* GaAl2PAs2 (Imm2), (010) surface, 12.0 Å film: MACE-MPA-0+D3(BJ) (machine-learned potential) surface energy 0.90 J m-2
* Al4P2S3 (P-6m2): PBE a-axis length 7.533 Å, cell parameter along the c axis 3.490 Å, theoretical density 2.576 g/cm³, average nearest-neighbour interatomic distance 2.406 Å, average distance from P to its 3 nearest neighbors 2.511 Å
* AlGa2N3(11-20) (P3m1), thickness t = 9.5 Å: WC (remark: doubtful: it includes the strain energy of another functional's geometry) surface energy 2.15 J m-2
* ordered Mg0.25Zn0.75O(11-20) (P3m1), thickness t = 4.9 Å: PBE+D3(BJ) VBM depth below vacuum 5.71 eV
* orthorhombic tridymite (silicon(IV) oxide) (C2221), arsenic-for-oxygen substitution (As(O)) (site 2 of 3), doped with 12.5% arsenic: PBEsol net spin magnetization integrated over the cell 1 μ_B, maximum atom-resolved spin moment 0.398 μ_B
* ZrSSe (P3m1), isolated sheet, 2-layer: rev-vdW-DF2 cleavage energy E_cl 0.33 J m-2
* Zn4CdMgO6 (P3m1), neutral zinc vacancy (V(Zn)) (site 3 of 4), 36-site supercell: PBE (remark: doubtful: the moment doesn't fit the electron count, so bands are partly filled on this k-mesh) net spin magnetization integrated over the cell 1.756 μ_B, maximum atom-resolved spin moment 0.331 μ_B
* ZrSi2-type hafnium disilicide(0 0 1), thickness t = 5.5 Å: PW91 density of states within about 0.2 eV of the Fermi energy 0.469 states/eV per atom
* In2Sc4AlYN8 (C2/m): PET-MAD-S 1.6 (machine-learned potential) volume 11.7 Å^3/atom
* Sn3CuAu2 (P63/mcm): PBE density of states within about 0.4 eV of the Fermi energy 0.353 states/eV per atom
* Al2GaAs3 (P3m1): r2SCAN a-axis length 4.013 Å, cell parameter along the c axis 9.824 Å
* indium metal (Im-3m): LDA (VWN) density of states within about 0.4 eV of the Fermi energy 0.498 states/eV per atom
* Sr4CuCoN4 (C2/m): MACE-MPA-0 (machine-learned potential) volume 18.2 Å^3/atom
* Si3Ge (Imm2), (010) surface, 19.3 Å film, hydrogen-capped: rSCAN (remark: doubtful: it includes the strain energy of another functional's geometry) surface energy γ relative to the bulk crystal and gas-phase H2 0.179 J m-2
* In2BiTe3, (10-10) film, about 8 Å thick ({211} on the underlying cubic axes), with Y for the outermost In: PBEsol density of states within about 0.2 eV of the Fermi energy 0.337 states/eV per atom
* monoclinic cobalt monogermanide(1 1 0), thickness t = 10.6 Å: PBEsol density of states within about 0.2 eV of the Fermi energy 0.784 states/eV per atom
* BaClBr (P4/nmm), (100) surface, 9.9 Å film: rev-vdW-DF2 calculated smallest direct gap 4.542 eV
* titanium(III) nitride (I4/mmm): BLYP calculated bandgap energy 0.00 eV [experiment: TiN (phase not stated): band gap 0 eV (metallic, no gap)]
* ZnHg2SeTe2(1 0 0) (I-4m2), thickness t = 6.7 Å: PBE EA 4.28 eV
* Pt3S3TeSe2, isolated sheet: LDA+SOC (remark: doubtful: it includes the strain energy of another functional's geometry) enthalpy of mixing from the two-dimensional end members PtSSe and PtSTe of the same structure type -1.381 meV/atom
* orthorhombic PtSi (Pnma), (010) surface, 7.2 Å film: PBEsol vacuum work function 4.93 eV [experiment: PtSi (Pnma): work function 5.4 eV (approximate mid-value of reported values)]
* Sn2CGe (R3m): PET-OMat-S (machine-learned potential) volume 22.8 Å^3/atom
* RuAl2 (I4/mmm), (110) surface, 17.8 Å film: r2SCAN vacuum work function 4.43 eV
* rock-salt calcium monoselenide(1 1 0) (Fm-3m), thickness t = 8.3 Å: MS2 calculated smallest direct gap 2.488 eV [experiment: bulk CaSe (NaCl type, Fm-3m): smallest direct gap 4.9 eV (single crystal, 2 K, direct gap at X point)]